Benchmark for zinc-blende ZnTe

Static dielectric constant: calculated: HSEsol 9.89; r²SCAN+D3(BJ)-ATM 10.32; PBE 12.1; PBE+D3 11.3; HSE06 10.1; PBE0 10; r²SCAN+D4 10.3; BLYP 13.8; r²SCAN 10.5; revPBE 12.3; LDA 11.3; r²SCAN0 9.55; PBEsol 11.5; revPBE+D3 10.9 | lab: 10.4 (cubic, 300 K); 10.1 (zincblende, single crystal); 9.7 (zincblende, 300 K)
Thermal expansion at 300 K: calculated: r²SCAN+rVV10 8.2 10⁻⁶/K; PBEsol 8.098 10⁻⁶/K; PET-OMAD-S (machine-learned potential) 8.342 10⁻⁶/K; LDA 7.618 10⁻⁶/K; PBE 10.04 10⁻⁶/K | lab: 8.5 10⁻⁶/K (zincblende, 300 K); 8.4 10⁻⁶/K (cubic, single crystal)
C11: calculated: rVV10 61.8 GPa; HSE06 68.6 GPa; vdW-DF2 51.2 GPa; r²SCAN 71.9 GPa; rev-vdW-DF2 64.7 GPa; LDA 78.27 GPa; revPBE 58.5 GPa; PBE0 69.6 GPa; AM05 68.7 GPa; MS2 71.5 GPa; LDA+U 78.46 GPa; PBE 63.19 GPa; B3LYP 62.6 GPa; PBEsol 72.13 GPa | lab: 72.2 GPa (cubic); 71.3 GPa (cubic)
Grüneisen parameter at 300 K: calculated: PBEsol 0.859; PET-OMAD-S (machine-learned potential) 0.863; LDA 0.867; r²SCAN+rVV10 0.9; PBE 0.966 | lab: 0.07 (zincblende, low-temperature limit, from thermal expansion)